Neutral zirconium on the nickel site (6-fold site) in LaZrNi8B2 (P6/mmm) (36-atom cell, from the pure elements) was studied in r2SCAN+rVV10, where its energy of formation equals 0.20 eV.
Within PET-OMat-S (machine-learned potential), neutral aluminum on the copper site (next to 3 Al, 1 Co, 3 Cu and 4 Hf) in Hf2CoCu3Al2 (P3m1) (32-atom cell, from the pure elements) is found to have an energy of formation of 0.02 eV.
A neutral bismuth monovacancy in Ge2BiGaTe5 (R3m) (36-atom cell, from the pure elements) was studied in rVV10 (remark: doubtful), where its energy of formation equals 1.66 eV.
Within DFT (r2SCAN), a neutral Fe vacancy in FePt3 (I4/mmm) (32-atom cell, Fe-rich) is found to have an energy of formation of 2.05 eV.
A neutral Ti-on-Al antisite in TiNbAl2 (P4/mmm) (32-atom cell, from the pure elements) was studied in MS0 (remark: doubtful: it includes the strain energy of another functional's geometry), where its energy of formation equals 0.82 eV.
A neutral carbon monovacancy (site 2 of 2) in TaV5C6 (C2/m) (36-atom cell, from the pure elements) was studied in hybrid DFT (HSE06) (remark: doubtful: it includes the strain energy of another functional's geometry), where its energy of formation equals -0.69 eV.
Within DFT (r2SCAN), a neutral Ti vacancy in Ti2WCu (P4/mmm) (32-atom cell, from the pure elements) is found to have an energy of formation of 3.34 eV.
Within vdW-DF-cx, neutral arsenic on the niobium site in Nb4CoAs (P4/mcc) (24-atom cell, from the pure elements) (remark: doubtful: it includes the strain energy of another functional's geometry) is found to have an energy of formation of 0.40 eV.
Within optB88-vdW, neutral silicon on the tin site (site 5 of 6) in Sn6GeSi5 (Pm) (24-atom cell, from the pure elements) (remark: doubtful: it includes the strain energy of another functional's geometry) is found to have an energy of formation of -0.16 eV.
A neutral Mg vacancy in MgV2HfO6 (R3) (40-atom cell, from the pure elements) was studied in DFT (r2SCAN), where its energy of formation equals 4.09 eV.
A neutral gallium interstitial in Y8GaAl2 (P-1) (33-atom cell, from the pure elements) was studied in DFT (r2SCAN), where its energy of formation equals -0.68 eV.
Within SevenNet-0 (machine-learned potential), a neutral Au vacancy in Ba2AuZn3 (Fmmm) (36-atom cell, from the pure elements) is found to have an energy of formation of 1.63 eV.
A neutral niobium monovacancy in Hf2NbMo3 (R-3m) (24-atom cell, from the pure elements) was studied in DFT (r2SCAN), where its energy of formation equals 3.48 eV.
The neutral xenon interstitial in VS2N3Br2 (P-1) (32-atom cell, from the pure elements) was studied in mBEEF (remark: doubtful: it includes the strain energy of another functional's geometry), where its energy of formation equals 2.15 eV.
Within r2SCAN+D4, a neutral Cd vacancy in Cd4Hg2S5Te (C222) (24-atom cell, from the pure elements) (remark: doubtful: it includes the strain energy of another functional's geometry) is found to have an energy of formation of 3.74 eV.
Within hybrid DFT (HSE06), neutral cobalt on the indium site in Y8CoIn3 (P6_3mc) (24-atom cell, from the pure elements) (remark: doubtful: it includes the strain energy of another functional's geometry) is found to have an energy of formation of 2.73 eV.